First-principles data

Compound & Symmetry & Case & Functional & net atomic charge of N from Bader analysis, defect charge state -1 [e] \\
\hline
rhombohedral Sb2Te3 & R-3m & N on Te's site, on the 6c site with 3 Sb neighbours at a mean 3.00 Å & r2SCAN+rVV10 & -1.45 \\